MACE-MPA-0 (machine-learned potential) gives SrCaRu2O6 (Amm2) a lowest ω_opt(Γ) (< 0 if imaginary) of 104.4 1/cm.

PET-OMat-S (machine-learned potential) gives Co8GeN (#111) a lowest ω_opt(Γ) (< 0 if imaginary) of -63.51 1/cm.

MEAM (force field) predicts that SiC7 (#215) (+0.8% biaxial strain in the (001) plane) has a lowest ω_opt(Γ) (< 0 if imaginary) of 525.1 1/cm.

GGA-PBEsol gives a two-dimensional crystal of GaSe (+1.5% uniaxial strain along a shortest lattice vector) a lowest ω_opt(Γ) (< 0 if imaginary) of 53.14 1/cm.